Simulation summary

Task: estimate the r2SCAN meta-GGA result for BaLa2IrO6(O2) (space group P2/m).
Answer: Ir-site Vzz 6.07 ×10²¹ V/m², quadrupole asymmetry parameter for iridium 0.10, magnitude of CQ(Ir) 120 MHz and highest NQR transition frequency for Ir 59.9 MHz